Calculated properties

According to GLLB-SC, α-rhodium(III) oxide has a calculated excess of the least direct gap over the band gap in GLLB-SC of 0.21 eV.